DFT results

Ca2BiVO6 (space group Cmc21)
functional: r2SCAN meta-GGA
largest longitudinal e: 0.11 C/m²
largest longitudinal d: 1.8 pC/N
largest shear d: 6.5 pC/N
size of hydrostatic d: 5.2 pC/N
largest longitudinal g: 12.5 mV m/N
largest thickness coupling k2: 0.0 %

YHSe (space group P-6m2)
functional: r2SCAN meta-GGA
largest longitudinal e: 0.30 C/m²
largest longitudinal d: 2.3 pC/N
largest shear d: 4.7 pC/N
size of hydrostatic d: 0.0 pC/N
largest longitudinal g: 19.7 mV m/N
largest thickness coupling k2: 0.4 %